Computed values

At the DFT-PBEsol level, the scandium aluminum nitride ScAlN₂ (space group P4/mmm) shows a calculated minimum vertical band gap of 0.598 eV.
At the r2SCAN+D3(BJ) level, α-dilithium oxide (ε_biax = +3.6% in the (001) plane, all other strains zero) shows a total energy per atom referenced to zero strain of 15.31 meV per atom and a mean in-plane stress σ_∥ (positive = tensile) of 8.089 GPa.
According to DFT-PBEsol, TlBPAs (space group R3m) has an average volume per atom of 19.7 Å³/atom.
According to DFT-PBEsol, Sr₂CuO₃ (distrontium copper trioxide) (space group Immm) (under uniaxial strain of -1.5% in the [010] direction) has a density of states within about 0.2 eV of the Fermi energy of 0.119 states/eV per atom, a total energy per atom referenced to zero strain of 1.862 meV per atom and a uniaxial stress (+ tensile, − compressive) of -2.929 GPa.
At the DFT-PBEsol level, Pb4Mg4S7Se (space group Cm) (-1% biaxial strain in the (100) plane) shows a lattice parameter a of 16.72 Å, a length of lattice vector b of 8.554 Å, a c of 5.951 Å, a ρ of 4.797 g/cm^3, an average nearest-neighbour interatomic distance of 2.566 Å and a shortest Mg nearest-neighbour distance of 2.432 Å.
According to DFT-PBEsol, Cd2PI (space group P3m1) has a Hill shear modulus of 7.85 GPa, an E_VRH of 21.57 GPa, a C11 of 66.50 GPa, a C12 of 36.79 GPa, a C13 of 9.99 GPa and a C33 of 34.65 GPa.
According to DFT-PBEsol, Sn₃GeO₈ (space group C2/m) (under uniaxial strain of -4.5% in the [100] direction) has a calculated band gap E_g of 0.78 eV.
According to SCAN, the indium iron oxide InFeO₃ (space group P6₃/mmc) (+1.8% [0001]/[112̄0] shear strain) has a density of states within about 0.2 eV of the Fermi energy of 0.259 states/eV per atom, a spin polarization near the Fermi level of 40.72 % and a largest atomic spin magnetic moment of 4.023 μB.
At the rSCAN level, the tungsten chromium antimonide WCrSb₂ (space group P6̄m2) (remark: not the ground state; doubtful: it relaxed to a cell whose proportions differ from the given one's by over 8%) shows a density of states within about 0.2 eV of the Fermi energy of 0.292 states/eV per atom, an average electron speed at the Fermi level of 2.732 10⁵ m/s, a spin polarization near the Fermi level of 42.56 % and a largest atomic spin magnetic moment of 3.829 μB.
At the DFT (LDA) level, the molybdenum tungsten oxide MoWO₅ (space group I4mm) shows a formation energy of -2.18 eV atom⁻¹.
At the HSE06@PBE level, the barium yttrium tantalum fluoride Ba₂YTaF₁₂ (space group C222) shows a calculated band gap E_g of 7.37 eV.
At the revPBE level, Sn₂GeC (space group P4̄m2) (-2% (001) biaxial strain) shows a density of states within about 0.2 eV of the Fermi energy of 0.169 states/eV per atom and an average electron speed at the Fermi level of 4.050 10⁵ m/s.